optB86b-vdW on r²SCAN geometries predicts that vacancy-mediated Zn diffusion in niobium diboride (NbB2) (P6/mmm, No. 191) (substituting for Nb, as a complex with a vacant Nb site) (remark: not checked against measurements) has a solute–vacancy binding energy (positive = attractive) of 0.05 eV.
optB86b-vdW on r²SCAN geometries predicts that vacancy-mediated Zn diffusion in niobium mononitride (NbN) (P-6m2, No. 187) (substituting for Nb, as a complex with a vacant Nb site) (remark: not checked against measurements) has a solute–vacancy binding energy (positive = attractive) of 0.53 eV.
RPBE on r²SCAN geometries gives Fe migration by the vacancy mechanism in MoP (P-6m2) (on P's site, paired with a vacancy of P) (remark: not checked against measurements) a solute–vacancy binding energy (positive = attractive) of 0.00 eV.